KNa3WO5 (C2/m), at 300 K / DFT-r2SCAN / lattice thermal conductivity within one 100 nm grain (a): 1.8 W/(m K) / lattice thermal conductivity within one 100 nm grain (b): 1.8 W/(m K) / lattice thermal conductivity within one 100 nm grain (c): 1.2 W/(m K)
BaSrZnAs2 (Cmc2_1) / DFT-r2SCAN (remark: signs depend on the cell's orientation) / second-harmonic coefficient (d33): 21.4 pm/V / second-harmonic coefficient (d32): -13.2 pm/V / second-harmonic coefficient (d31): 7.06 pm/V
SrMnN2 (P2_1/c), at 600 kelvin / DFT-r2SCAN / frequency below which heat is carried (50%): 56 cm-1 / frequency below which heat is carried (90%): 224 cm-1
CaIn2CrF6 (Pmmn) / r2SCAN+U and HSE06 (remark: has imaginary modes) / electronic permittivity: 3.14 / refractive index: 1.77 / birefringence: 0.037 / reflectance below the gap: 0.077 / electronic polarisability: 16.6 Å³ per formula unit / highest polar longitudinal frequency: 548 cm-1
B20 OsSi / r2SCAN+SOC (remark: The undoped crystal's own electrons and holes change the coefficient by 10 μV/K or more up to 10¹⁸ per cm³ at 300 K, up to 10²⁰ at 600 K and up to 10²⁰ at 900 K, and the second set's often at heavier doping and lower temperature too. Those values hang on the gap, and on giving electrons and holes the same relaxation time. HSE06 gives these bands a gap of 0.77 eV) / undoped Seebeck coefficient (300 K): 108 μV/K / undoped Seebeck coefficient (600 K): 59 μV/K / undoped Seebeck coefficient (900 K): 40 μV/K
K2Cd2OSe2 (C2/m) / r2SCAN+rVV10 / rms displacement along one axis at 0 K (K): 0.065 Å / rms displacement along one axis at 0 K (Cd): 0.044 Å / rms displacement along one axis at 0 K (O): 0.074 Å / rms displacement along one axis at 0 K (Se): 0.047 Å
BiFePtO6 (P-31c) / r2SCAN+U / rms displacement along one axis at 298 K (Bi): 0.059 Å / rms displacement along one axis at 298 K (Fe): 0.067 Å / rms displacement along one axis at 298 K (Pt): 0.052 Å / rms displacement along one axis at 298 K (O): 0.080 Å
Zr5Sn4 (P6_3/mcm) / DFT-r2SCAN / mean phonon frequency (Zr): 153 cm-1 / mean phonon frequency (Sn): 134 cm-1
wurtzite ZnTe, CB electrons / HSE06+SOC / Seebeck coefficient at 300 K (doping 1e+18 per cm³): -234 μV/K / Seebeck coefficient at 300 K (doping 1e+19 per cm³): -100 μV/K / Seebeck coefficient at 300 K (doping 1e+20 per cm³): -60 μV/K
Sc3PtAl3Ge2 (P-62m) / DFT-r2SCAN / phonon energy below which half of the resistivity at 77 K lies: 15 meV
AgCdInS3 (Cm), CB electrons / HSE06+SOC / Seebeck coefficient at 900 K (doping 1e+18 per cm³): -413 μV/K / Seebeck coefficient at 900 K (doping 1e+19 per cm³): -223 μV/K / Seebeck coefficient at 900 K (doping 1e+20 per cm³): -81 μV/K
O3-LiCoO2 / r2SCAN+U / mean phonon frequency (Li): 357 cm-1 / mean phonon frequency (Co): 359 cm-1 / mean phonon frequency (O): 511 cm-1
AgBiZrS4 (Imma) / DFT-r2SCAN / rms displacement at 298 K (Zr, a): 0.094 Å / rms displacement at 298 K (Zr, b): 0.113 Å / rms displacement at 298 K (Zr, c): 0.099 Å / rms displacement at 298 K (S, a): 0.099 Å / rms displacement at 298 K (S, b): 0.108 Å / rms displacement at 298 K (S, c): 0.101 Å
ZnTiSiO5 (Cc) / DFT-r2SCAN / electron Frohlich coupling: 3.91 / electron polaron binding: 330 meV / electron polaron mass: 6.1 m_e / mean longitudinal polar phonon: 80 meV
ZnP2 (Pna2_1) / DFT-r2SCAN / highest polar longitudinal frequency: 474 cm-1
NpAm6O12 (R-3) / DFT-r2SCAN (remark: without LO-TO splitting) / highest zone-center phonon: 527 cm-1
MnZr(BO3)2 (R-3) / r2SCAN+U and HSE06 / strongest infrared line: 1211 cm-1 / strongest infrared line's intensity: 6255 km/mol / total infrared intensity: 10782 km/mol / highest polar longitudinal frequency: 1392 cm-1
SrSn2As2 (R-3m) / HSE06+SOC / undoped conductivity over relaxation time (a, 300 K): 0.72 ×10¹⁸ per Ω m s / undoped conductivity over relaxation time (a, 600 K): 3.9 ×10¹⁸ per Ω m s / undoped conductivity over relaxation time (a, 900 K): 9.2 ×10¹⁸ per Ω m s / undoped conductivity over relaxation time (c, 300 K): 0.39 ×10¹⁸ per Ω m s / undoped conductivity over relaxation time (c, 600 K): 1.9 ×10¹⁸ per Ω m s / undoped conductivity over relaxation time (c, 900 K): 4.3 ×10¹⁸ per Ω m s
Cu2CdSnSeS3 (Cm), free holes / HSE06+SOC / Seebeck coefficient at 300 K (doping 1e+18 per cm³): 537 μV/K / Seebeck coefficient at 300 K (doping 1e+19 per cm³): 346 μV/K / Seebeck coefficient at 300 K (doping 1e+20 per cm³): 184 μV/K / Seebeck coefficient at 300 K (doping 1e+21 per cm³): 61 μV/K
podlesnoite (BaCa2(CO3)2F2), free holes / HSE06+SOC / highest power factor over relaxation time (300 K): 12 ×10¹⁰ W/(m K² s) / highest power factor over relaxation time (600 K): 20 ×10¹⁰ W/(m K² s) / highest power factor over relaxation time (900 K): 21 ×10¹⁰ W/(m K² s)
ordered Mg0.5Hg0.5Te (I-42d) / r2SCAN+SOC / undoped carriers of each sign (600 K): 6e+14 per cm³ / undoped carriers of each sign (900 K): 3.7e+16 per cm³
Zn2SnGeN4 (I-4), at 600 K / DFT-r2SCAN / frequency below which heat is carried (50%): 70 cm-1 / frequency below which heat is carried (90%): 136 cm-1
Ag3F5 (C2/m) / DFT-r2SCAN (remark: has imaginary modes; without LO-TO splitting) / highest zone-center phonon: 459 cm-1
cubic spinel ZnIn2O4, CB electrons / HSE06+SOC / highest power factor over relaxation time (300 K): 2.0 ×10¹⁰ W/(m K² s) / highest power factor over relaxation time (600 K): 5.6 ×10¹⁰ W/(m K² s) / highest power factor over relaxation time (900 K): 10 ×10¹⁰ W/(m K² s)
CsCl-type VRu / DFT-r2SCAN / vibrational free energy (50 K): 31 meV/atom / vibrational free energy (100 K): 28 meV/atom / vibrational free energy (200 K): 10 meV/atom / vibrational free energy (298 K): -19 meV/atom / vibrational free energy (600 K): -151 meV/atom / vibrational free energy (1000 K): -385 meV/atom
Cs2AlP3O10 (P2_1/c) / DFT-r2SCAN / rms displacement at 298 K (Cs, a): 0.150 Å / rms displacement at 298 K (Cs, b): 0.148 Å / rms displacement at 298 K (Cs, c): 0.135 Å / rms displacement at 298 K (Al, a): 0.096 Å / rms displacement at 298 K (Al, b): 0.096 Å / rms displacement at 298 K (Al, c): 0.076 Å
La2YIn3Te6 (C2/m) / r2SCAN and r2SCAN+rVV10 / static dielectric constant: 23.9
BaPtS2 (Cmcm), free holes / r2SCAN+SOC (remark: The undoped crystal's own electrons and holes change the coefficient by 10 μV/K or more up to 10¹⁹ per cm³ at 300 K, up to 10²⁰ at 600 K and up to 10²⁰ at 900 K, and the second set's often at heavier doping and lower temperature too. Those values, of which some even have their sign reversed, hang on the gap, and on giving electrons and holes the same relaxation time. r2SCAN usually makes a gap too narrow. HSE06 gives these bands a gap of 0.92 eV) / Seebeck coefficient at 600 K (doping 1e+18 per cm³): -15 μV/K / Seebeck coefficient at 600 K (doping 1e+19 per cm³): 48 μV/K / Seebeck coefficient at 600 K (doping 1e+20 per cm³): 255 μV/K / Seebeck coefficient at 600 K (doping 1e+21 per cm³): 105 μV/K
Y3Pd4 (R-3) / DFT-r2SCAN / plasma energy: 2.9 eV / root mean square Fermi speed: 0.43 ×10⁶ m/s / coupling weighted logarithmic mean phonon energy: 9.0 meV / coupling weighted root mean square phonon energy: 12 meV / lambda times mean square phonon energy: 32 meV² / phonon energy below which half of lambda lies: 9.4 meV
Na5WO4N (Cmc21) / DFT-r2SCAN / largest Pockels coefficient: 1.63 pm/V / largest n3r: 8.26 pm/V / largest n3r over the permittivity along the field: 0.76 pm/V
MnCrO3 (P-1) / r2SCAN+U and HSE06 / electronic permittivity: 5.58 / ionic permittivity: 6.49 / refractive index: 2.36 / birefringence: 0.273 / reflectance below the gap: 0.164 / electronic polarisability: 7.23 Å³ per formula unit
Ba2SrIn2As4 (C2/m) / r2SCAN+SOC (remark: The undoped crystal's own electrons and holes change the coefficient by 10 μV/K or more up to 10¹⁸ per cm³ at 600 K and up to 10¹⁹ at 900 K, and the second set's often at heavier doping and lower temperature too. Those values, of which some even have their sign reversed, hang on the gap, and on giving electrons and holes the same relaxation time. r2SCAN usually makes a gap too narrow. HSE06 gives these bands a gap of 0.73 eV) / undoped Seebeck coefficient (best conducting, 300 K): -834 μV/K / undoped Seebeck coefficient (best conducting, 600 K): -509 μV/K / undoped Seebeck coefficient (best conducting, 900 K): -375 μV/K / undoped Seebeck coefficient (second, 300 K): 336 μV/K / undoped Seebeck coefficient (second, 600 K): 316 μV/K / undoped Seebeck coefficient (second, 900 K): 291 μV/K